Computed values

fergusonite LuNbO4 (C2/c), Ge substituting for Nb, 1 in 4 / r2SCAN meta-GGA / net μ_spin per cell: 1 Bohr magnetons / largest local magnetic moment (spin contribution): 0.192 Bohr magnetons